Simulation summary

crystal	space group	case	method	remark	result
the gas-phase dissociative electron attachment e⁻ + SiMe(CF3) → SiMe + CF3⁻	-	-	PBE0-D3(BJ)//ωB97X-D3(BJ)	not checked against measurements	thermochemical threshold energy at 0 K 1.44 eV
solid Ta4F20	-	molecular crystal, space group C2/m, 1 formula unit per primitive cell	rev-vdW-DF2	this method missed its lab check on differences between like compounds; melting and decomposition are ignored; a very soft mode may overstate the entropy and pressure; this functional's sublimation energies depend on the pseudopotentials	log10 of the vapor pressure in Pa (0 °C) -1.5; log10 of the vapor pressure in Pa (25 °C) 0.4; log10 of the vapor pressure in Pa (50 °C) 2.0; log10 of the vapor pressure in Pa (100 °C) 4.5; sublimation temperature at a vapor pressure of 1 Torr 326 K
vanadium trifluoride (VF₃)	R3̄c	-	rev-vdW-DF2	not checked against measurements; open d shells are described poorly without a U	harmonic enthalpy of formation at 298 K (from solid V and F2 gas at 1 bar) -2.951 eV/atom
H in place of one Si atom 4.4 Å below the Co/Si-terminated CoSi(100) surface	-	H sits at the side of the vacancy, whose formation is included	r2SCAN+rVV10 on rescaled rev-vdW-DF2 geometries	the same calculation in rev-vdW-DF2 missed its lab check on pure metals; the slab may have a lower magnetic state; the clean slab may be magnetic	substitution energy (H taken from gaseous ½ H2, Si returned to solid Si) 2.15 eV
product complex of the vapor-phase ligand redistribution RhF₆ + AlCl₃ → RhClF₅ + AlCl₂F	-	quartet	ωB97M-V//ωB97X-D3(BJ)	not checked against measurements	enthalpy at 298 K relative to the separated reactants -288.8 kJ/mol
fluorite-type cobalt disilicide	Fm3̄m	r2SCAN structure	r2SCAN + Boltzmann transport with a constant mean free path	not checked against measurements	transverse orbital magnetoresistance Δρ/ρ (averaged over three axes, with field times mean free path at 100 T nm) 0.18 %; transverse orbital magnetoresistance Δρ/ρ (averaged over three axes, with field times mean free path at 1000 T nm) 6.9 %; longitudinal orbital magnetoresistance Δρ/ρ (averaged over three axes, with field times mean free path at 100 T nm) 0.14 %; longitudinal orbital magnetoresistance Δρ/ρ (averaged over three axes, with field times mean free path at 1000 T nm) 5.4 %
a-Al₂O₃ with a surface OH coverage of 7.2 per nm²	-	MoO2Cl2 adsorbed on a full inhibitor layer of methanethiol (bound by MeSH + OH* → CH3S* + H2O; 4.5 per nm²), less one molecule per cell,, 1.11 nm² cell, gas at 10 Pa	transition-state theory on optB88-vdW//r2SCAN+rVV10	not checked against measurements; one patch of a glass that a learned potential made; the slab has a lower form; with estimated vibrations	log10 of the equilibrium fractional coverage by the intact molecule, ignoring reactions (400 °C) -4.7
the gas-phase dissociative ionization e⁻ + SiMe3(nPr) → SiMe2(nPr) + CH3⁺ + 2 e⁻	-	-	PBE0-D3(BJ)//ωB97X-D3(BJ)	not checked against measurements	thermochemical threshold energy at 0 K 13.79 eV
amorphous In-Ga-Zn-O (In:Ga:Zn = 1:1:2)	-	O atom (neighbours Zn at 1.88 Å (which has 3 O), Zn at 1.95 Å (4 O), In at 2.17 Å (6 O); H at 2.28 Å; 2.28 Å from the defect) with the most spin in its sphere at interstitial H (charge 0; as H on metal; nearest metals Zn at 1.7 Å, Zn at 2.0 Å, Ga at 2.6 Å, Ga at 3.3 Å and In at 3.3 Å)	DFT (r2SCAN)	a learned potential made the glass; the structure isn't a minimum in HSE06; this form is never the stable one in HSE06	isotropic ¹⁷O hyperfine coupling -38.0 MHz; principal ¹⁷O hyperfine value (smallest in size) 12.0 MHz; principal ¹⁷O hyperfine value (middle in size) 12.0 MHz; principal ¹⁷O hyperfine value (largest in size) -137 MHz
single Ru adatom on a (1×1) Pt bilayer on Ru(0001)	-	-	transition-state theory on PBEsol with r2SCAN+rVV10's prefactor	not checked against measurements; the adatom is metastable, as it's lower once it enters or rearranges the surface; the added element's arrangement is assumed	rate per path of hopping in the easiest direction (25 °C) 1.8e+09 s⁻¹; rate per path of hopping in the easiest direction (100 °C) 7.6e+09 s⁻¹; rate per path of hopping in the easiest direction (250 °C) 4e+10 s⁻¹; rate per path of hopping in the easiest direction (400 °C) 9.9e+10 s⁻¹
the gas-phase dissociation RuFCl3 → RuCl3 + F	-	-	CCSD(T)//ωB97X-D3(BJ)	not checked against measurements; some of this molecule's thresholds have a large triples correction; a ground state's spin is unsure	bond dissociation energy at 0 K 3.18 eV
amorphous In-Ga-Zn oxide (In:Ga:Zn = 1:3:2)	-	Zn atom (bonded to 4 O; 3.73 Å from the defect) at an O vacancy holding one H (charge -1; as H on metal; the missing O was bonded to 2 Ga and 1 Zn; nearest metals Zn at 1.2 Å, Ga at 1.8 Å, Ga at 2.2 Å, Zn at 3.1 Å and Zn at 3.6 Å)	DFT (r2SCAN)	not checked against measurements; a learned potential made the glass; metals trap two of the electrons, and in HSE06 such forms are almost never as stable as charge +1; includes a lasting rearrangement of the glass; without the cell's charged background, about 0.2 eV higher per unit of positive charge; with the core hole its sign may differ	initial-state Zn 1s binding-energy shift (relative to its element's mean in the defect-free film) 0.20 eV; initial-state Zn 1s binding-energy shift (relative to the same atom without the defect) 0.26 eV
amorphous In-Ga-Zn-O (In:Ga:Zn = 3:2:1)	-	O atom (bonded to 1 In and 2 Ga; 3.11 Å from the defect) at interstitial H (charge -1; as a hydroxyl; nearest metals Ga at 2.4 Å, Zn at 2.6 Å, In at 2.7 Å, Ga at 2.8 Å and In at 2.9 Å)	DFT (r2SCAN)	such values missed their lab check; a learned potential made the glass; it may ionize in a larger cell; metals trap two of the electrons, and in HSE06 such forms are almost never as stable as charge +1	quadrupole coupling C_Q of ¹⁷O 3.64 MHz; field-gradient asymmetry η 0.55
a-SiO₂ with a surface OH coverage of 4.1 per nm²	-	reaction [C8H11O2Si]* + Ru(tmm)(CO)3 → [C8H11O2Si]Ru(tmm)(CO)2* + CO (Ru(tmm)(CO)3 = tricarbonyl(trimethylenemethane)ruthenium) at a full inhibitor layer of trimethoxy(phenyl)silane (bound by SiPh(OMe)3 + H* → SiC8H11O2* + CH4O; 2.1 per nm²), less one molecule per cell,, 1.45 nm² cell	r2SCAN+rVV10	not checked against measurements; one patch of a glass that a learned potential made; the reference layer relaxed to a lower form; the slab has a lower form	reaction energy (from the separated reactants to the adsorbed products) 1.38 eV
In1 Lu1 Pd1	P6̄2m	r2SCAN structure	hybrid DFT (HSE06)	-	ballistic conductance per area (across the (0001) plane) 0.619 ×10¹⁵ S/m²; ballistic conductance per area (across the (10-10) plane) 0.334 ×10¹⁵ S/m²; ballistic conductance per area (across the (11-20) plane) 0.343 ×10¹⁵ S/m²; ballistic conductance per area (across the (10-11) plane) 0.603 ×10¹⁵ S/m²
Ta vacancy in a stack of amorphous Al2O3 between TaN(001) electrodes with 4.8 more O per nm²	-	in the electrode's outer plane at interface 1, at a site bonded to 5 N + 1 O, 8.0×10¹³ per cm²	LAK	one site in one model; not checked against measurements	formation energy at the electrode's Fermi level (against bcc Ta) 0.29 eV
OSG (SiCOH) with a Si-CH₂-Si to Si-O-Si ratio of 1:3 (Si₃₂C₁₆O₄₈H₃₂ cell)	-	reaction Si-C + H2 → Si-H + H-C of one molecule with one Si-C bond, at one 1.86 Å bond picked as typical, with the attacked Si bonded to 2 O and 2 C, and the leaving C to 2 H and 2 Si at angles of 107°, 110° and 115° to the bond	PBE0-D3(BJ) on r2SCAN+rVV10 geometries	the glass is a bond-switching model	computed gap of the cell at Γ (before the molecule comes) 7.13 eV; computed gap of the cell at Γ (with the molecule beside it, before it reacts) 7.20 eV; computed gap of the cell at Γ (at the transition state) 6.14 eV; computed gap of the cell at Γ (in the product) 7.18 eV
gaseous CuCl(C2H4)	-	name: chloro(ethylene)copper	PBE0-D3(BJ)//ωB97X-D3(BJ)	not checked against measurements	vertical ionization energy 9.40 eV; vertical electron affinity 0.18 eV; adiabatic electron affinity 0.57 eV; anion vertical detachment energy 1.37 eV
wurtzite zinc monoxide	P6₃mc	Y_Zn center, charge +1, no free-carrier scattering, 1e20 defects/cm³	HSE06 (partly with r2SCAN force constants) + T-matrix and Boltzmann transport	the same calculation in r2SCAN missed its lab check on dopants that give free carriers; the defect's scattering is probably a little low; the longest shear waves are probably too slow	mean phonon-defect scattering rate (0.5 THz) 0.28 ns⁻¹; mean phonon-defect scattering rate (1 THz) 4.1 ns⁻¹
fluorine incorporated in place of oxygen in a low-density amorphous InGaZnO₄ network (mass density 5.53 g/cm³)	-	at an O site originally bonded to Ga at 1.90 Å, Zn at 2.02 Å, In at 2.11 Å, Zn at 2.12 Å, Fermi level at the conduction band minimum, against ½F2 and ½O2	HSE06 (relaxed in HSE06)	a learned potential made the glass; not checked against measurements; one site in one model	formation energy (charge +1) -0.76 eV
one Co atom adsorbed on two epitaxial Co monolayers constrained to the in-plane lattice of their Cu(100) substrate	-	-	RPBE	the same calculation in r2SCAN+rVV10 missed its lab check on metal adatoms; the added element's arrangement is assumed	adsorption energy from the free atom (negative if bound) -3.681 eV
c-indium sesquioxide	-	C_O center	DFT (r2SCAN)	-	distance from the C atom to its nearest neighbour, O (charge +4) 1.31 Å; displacement of the C atom from the lattice site (charge +4) 2.03 Å
In2O3 (Ia-3) with Sn on 6.25% of the In sites (1.9×10²¹ cm⁻³)	-	periodic array of neutral dopants, site beside 6 O, at the undoped r2SCAN lattice, site symmetry -3, no spin-orbit coupling	HSE06 on r2SCAN geometries	not checked against measurements; another form is close in energy, and other methods may prefer it	shift on doping of the lowest level into which the valence band edge splits -0.123 eV; spectral weight of the lowest level into which the valence band edge splits 15 %; shift on doping of the second-lowest level into which the valence band edge splits -0.073 eV; spectral weight of the second-lowest level into which the valence band edge splits 80 %
the aqueous cleavage of the Si-H bond of SiH-H on an edge of a ten-atom cage cut from silicon and capped with H, as on a (100) face (a cluster model of silicon) by water	-	3 further explicit waters, in pure water, direct path with no adduct	ωB97M-V/C-PCM//B3LYP-D4	this method missed its lab check; the change with temperature is unreliable	log10 of the Eyring rate per bond in s⁻¹ (80 °C, in pure water) -10.0; log10 of the Eyring rate per bond in s⁻¹ (160 °C, in pure water) -7.4
gaseous isopropoxodimethylaluminium dimer ([AlMe2(OiPr)]2)	-	Al atom (bonded to 2 O and 2 C; one of 2 alike), isolated molecule	HSE06 ΔSCF on r2SCAN+rVV10 geometries	its lab check passed, but lacked some of these elements; its calibration, in a metal, may not carry over	core-level Al 2p3/2 binding energy (from the vacuum level, calibrated to one measured line) 78.78 eV
SiO2 on the polar faces of GaN	-	Si atom (bonded to 4 O at 1.60 to 1.67 Å; 2.4 Å into the amorphous SiO2 from the interface at the N face (000-1) of GaN) in a stack	hybrid DFT (HSE06)	one small model of the interface	intrinsic-atomic-orbital (IAO) charge of Si (ground state) 1.78 e
wurtzite Al₀.₇₅Sc₀.₂₅N with 4.17% Zn and 4.17% Zr on the cation sublattice	-	stress-free, one quasi-random Al32Sc12Zr2Zn2N48 cell, single domain	DFT (LDA)	not checked against measurements	piezoelectric constant e33 2.68 C/m²; piezoelectric constant e31 -0.79 C/m²; piezoelectric constant e15 -0.31 C/m²; piezoelectric constant e31,f of a clamped film -2.57 C/m²
moly disilicide (MoSi₂)	I4/mmm	Pt diffusion via vacancies, on Mo's site, paired with a vacancy of Mo	PBEsol on r2SCAN geometries	not checked against measurements; may not be converged with the cell's size	solute-vacancy binding energy (positive if they attract) 0.27 eV
a free-standing (001) film of 4 cation layers cut from polar orthorhombic (Pca21) HfO2	-	polar axis c, with 1 × (F⁻ added on the positive face and O replaced by F on the negative face) per 26 Å² cell	HSE06 on r2SCAN+rVV10 geometries	not checked against measurements; the k-mesh can miss a band edge	ionisation energy (polarization's positive face) 7.10 eV; ionisation energy (polarization's negative face) 8.19 eV; electron affinity (polarization's positive face) 2.08 eV; electron affinity (polarization's negative face) 3.17 eV; computed band gap (counting any surface states) 5.02 eV
amorphous In-Ga-Zn-O (In:Ga:Zn = 1:4:1)	-	O atom (neighbours Ga at 1.98 Å (which has 5 O), In at 2.10 Å (5 O), Ga at 2.13 Å (4 O), In at 2.15 Å (6 O); 2.5 Å from the defect) at an O vacancy holding two H (charge +1; as H2; the missing O was bonded to 1 In and 2 Ga; nearest metals Ga at 2.1 Å, In at 2.5 Å, Ga at 2.6 Å, Ga at 2.9 Å and Ga at 3.4 Å)	LAK on r2SCAN geometries	not checked against measurements; a learned potential made the glass; this form is never the stable one in HSE06	isotropic ¹⁷O hyperfine coupling -30.8 MHz; principal ¹⁷O hyperfine value (smallest in size) -24.5 MHz; principal ¹⁷O hyperfine value (middle in size) -24.6 MHz; principal ¹⁷O hyperfine value (largest in size) -43.2 MHz
amorphous In-Ga-Zn-O (In:Ga:Zn = 5:1:3)	-	H atom (neighbours Zn at 1.69 Å (which has 4 O), In at 2.20 Å (5 O); nearest O at 2.42 and 2.42 Å) with the most spin in its sphere at interstitial H (charge 0; as H on metal; nearest metals Zn at 1.7 Å, In at 2.2 Å, Zn at 2.6 Å, Ga at 3.0 Å and Ga at 3.2 Å)	HSE06 on r2SCAN geometries	a learned potential made the glass; the structure isn't a minimum in HSE06; this form is never the stable one in HSE06	net s spin on the atom (in its PAW sphere) 0.248 electrons
amorphous TiO2 with 4.1 OH per nm²	-	reaction O-H* + SiMe2(NMe2)2 → O-SiMe2(NMe2)* + HNMe2 (SiMe2(NMe2)2 = bis(dimethylamino)dimethylsilane), 1.46 nm² cell, gas at 10 Pa	transition-state theory on optB88-vdW//r2SCAN+rVV10	r2SCAN+rVV10 missed its lab check on sticking probabilities; one patch of a glass that a learned potential made; the saddle may be that of another motion	Arrhenius activation energy of the reaction from the adsorbed state (250 °C) 0.36 eV; log10 of the rate constant of the reaction from the adsorbed state in s⁻¹ (250 °C) 7.9; log10 of the reverse rate constant in s⁻¹ (250 °C) -1.6; log10 of the reaction probability per collision (250 °C) -0.8